With DFT-HSE06, we obtain for BiCu3Se4 [I-42m, tetragonal] a D_calc of 6.30 g/cc and a formation energy with respect to competing phases of 41 meV/atom. With r2SCAN+U, we obtain for CaLaFeSbO6 [P21] a compression modulus of 148 GPa. With DFT-HSE06, we obtain for MgHgSn2P4 [I-4, tetragonal] a computed electronic band gap of 1.29 eV. Calculations on HgZnSeS [R3m, rhombohedral] with Boltzmann equation in r2SCAN yield a relative coherence contribution to the lattice thermal conductivity at room temperature (BTE, r2SCAN) of 4.02 %, a ratio of κ_L in the most conductive direction to that in the least conductive at room temperature (Boltzmann transport, r²SCAN) of 1.95, a r2SCAN BTE phonon thermal conductivity κ_ph in the direction of poorest heat conduction at room temperature of 1.21 W/m-K, an average frequency-normalised phonon linewidth at room temperature (Boltzmann transport, r2SCAN) of 4.79 % and a Tr(κ_L)/3 (r2SCAN, T = 300 K) of 2 W/m-K. With DFT-HSE06, we obtain for KLi6TaO6 [R-3m, rhombohedral] a computed smallest valence-to-conduction band separation at the same k-point of 6.37 eV, a computed SOC-corrected band gap of 6.14 eV, a D_calc of 4.27 g/cc and a formation energy with respect to competing phases of -26 meV/atom. Calculations on IrP3O9 [P-1, triclinic] with r2SCAN+rVV10 yield an E_form of -1.96 eV/atom. With DFT-r2SCAN, we obtain for Ca3Au2Bi2 [Cmmm, orthorhombic] a mean atomic volume of 26.9 Å^3/atom. With linear response in r2SCAN, we obtain for Zr2RuGa3 [Pm, monoclinic] an electron-phonon mass enhancement parameter λ of 0.91. With r2SCAN+rVV10, we obtain for Sr3Ge2P4 [P2_1/c, monoclinic] a total magnetic moment per atom of 0.00 Bohr magnetons per atom. With DFT-r2SCAN, we obtain for a Cs4Tl2O(10-10) slab [R-3m, rhombohedral] a work function φ of 1.81 eV. With DFT-r2SCAN, we obtain for MoPd8 [I4/mmm, tetragonal] a D_calc of 11.76 g/cc, a formation energy with respect to competing phases of -43 meV/atom, a cohesive energy per atom of 4.36 eV/atom and an electronic density of states at the Fermi level N(E_F) of 0.80 per eV per atom. With r2SCAN+rVV10, we obtain for 1T-HfTe2 [P-3m1] a charge-current spin polarization P_j (majority spin positive) of 0.00 %, an rms Fermi velocity of 3.62 10⁵ m/s, a minimum plasma frequency over all directions of 0.51 eV, a product of bulk resistivity and electron mean free path of 146.5 10⁻¹⁶ Ω m², a resistivity–mean free path product along the most favorable axis of 109.1 10⁻¹⁶ Ω m² and a resistivity scaling figure of merit ρ_0 × λ (worst axis) of 464.7 10⁻¹⁶ Ω m². With Boltzmann equation in the hybrid HSE06, we obtain for B4 MgSe a κ_C/(κ_P + κ_C) at room temperature (phonon BTE, HSE06) of 0.16 %, a ratio of maximum to minimum directional lattice thermal conductivity at room temperature from the Boltzmann transport equation with HSE06 of 1.19, a lattice contribution to the thermal conductivity at room temperature, minimized over direction (Boltzmann equation, HSE06 hybrid functional) of 22.23 W/m-K, a phonon ⟨Γ/ω⟩ at room temperature (HSE06, BTE) of 0.80 % and a directionally averaged HSE06 κ_L at room temperature of 23.61 W/m-K. Calculations on K2Ta15O32 [P-1, triclinic] with DFT-r2SCAN yield a mean atomic volume of 12.8 Å^3/atom. With HSE06+D3, we obtain for N2O [Pnma] (remark: relaxed again to an a axis 7% longer than its try's) a highest Γ-point phonon frequency without LO–TO splitting (HSE06) of 2397 1/cm, a HSE06-calculated scattering efficiency S of the strongest Raman band above 50 cm⁻¹ of 309.6 10⁻⁹ per cm and steradian, a HSE06 area fraction of the strongest peak in the Raman spectrum of 49 % and a sum of HSE06 scattering efficiencies of all Raman peaks above 50 cm⁻¹ excluding longitudinal optical phonons of 629.8 10⁻⁹ per cm and steradian. With DFT-r2SCAN, we obtain for Th6NiC4 [Cmcm, orthorhombic] a plasma energy ħω_p (r2SCAN) of 2.77 eV, a r2SCAN resistivity of a square wire of width 8 nm at room temperature of 89.0 uOhm cm, a ρ_ph(77 K) from Ziman's formula with r2SCAN of 17.40 uOhm cm, a Drude relaxation time at room temperature (r2SCAN) of 5.6 fs, a phonon-limited temperature coefficient of resistivity α (300 K) of 0.379 % per K and a ratio of the largest to the smallest principal resistivity calculated with r2SCAN of 3.20. With DFT-r2SCAN, we obtain for the (11-1) surface of CuPdF4 [C2/m] a specific surface energy of 0.59 J/m². With DFT-r2SCAN, we obtain for MoCr5 [Cmmm, orthorhombic] a mean atomic volume of 13.3 Å^3/atom. Calculations on ScSbS3 [P2_1/m, monoclinic] with r2SCAN+rVV10 with the gap of HSE06, with independent particles yield a max. principal RI (λ = 1550 nm) of 3.11. Calculations on the (011) surface of Sr3TiTa4O15 [Pc] with DFT-r2SCAN (remark: may be polar) yield a specific surface energy of 1.24 J/m². With DFT-HSE06, we obtain for Mg3Nb6O11 [P-3m1] a total magnetic moment per atom of 0.00 Bohr magnetons per atom. Calculations on NaSn2P2 [R-3m, rhombohedral] with r2SCAN+rVV10 yield a computed electronic band gap of 0.00 eV. Calculations on Tl3FeCl5 [I4/mcm] with DFT-r2SCAN yield an E_form of -1.17 eV/atom. With Meep, on r2SCAN+rVV10, we obtain for FeCo3Ge [Cmcm, orthorhombic] a 365 nm extinction ratio as a wire-grid polarizer of 30.0 dB and a pass-axis transmittance of the wire grid at 365 nm of 66 %. With DFT-r2SCAN, we obtain for PdBe2 [Fddd] an electrical resistivity due to phonon scattering at room temperature in the direction of highest conductivity (r²SCAN plus any spin-orbit coupling correction) of 8.82 uOhm cm. Calculations on CrO(PO4) [P4/n, tetragonal] with r2SCAN+rVV10 with the gap of HSE06, with independent particles yield an optical constant k of the film at 365 nm of 0.08 and a film RI at 365 nm of 2.40. Calculations on Nb3Sb [Pm-3n, cubic] with the bands' velocities (r2SCAN, with PBEsol's spin-orbit correction) yield a plasma energy ħω_p calculated with r2SCAN, including any SOC shift of 2.28 eV. With DFT-r2SCAN, we obtain for the (0001) surface of TlLaS2 [R-3m] a VBM depth below vacuum of 4.83 eV. With r2SCAN, static, by perturbation theory, we obtain for ordered Mg0.5Hg0.5Se [Pmn2_1, orthorhombic] a largest static nonlinear optical coefficient d for parallel polarisations of 62.12 pm/V and a static powder d_eff of 41.02 pm/V. Calculations on Cs2AgYBr6 [Fm-3m] with DFT-HSE06 yield a computed smallest valence-to-conduction band separation at the same k-point of 4.90 eV, a computed SOC-corrected band gap of 4.47 eV, a D_calc of 4.28 g/cc and a formation energy with respect to competing phases of 5 meV/atom. Calculations on Y2Ge2O7 [P4_12_12, tetragonal] with DFT-r2SCAN yield a total magnetic moment per atom of 0.00 Bohr magnetons per atom. With r2SCANh, of the electrons alone, at long wavelengths, we obtain for CsK(ClO4)2 [R-3m, rhombohedral] a birefringence of 0.005 and a real part of the refractive index of 1.466.